GAM run on monoclinic Sr₄MnPdO₆ (C2/m, No. 12) finished: electronic density of states near the Fermi level (within about 0.4 eV) = 0.169 states/eV per atom, spin polarization near EF = -26.34 %, maximum local spin moment = 4.009 μ_B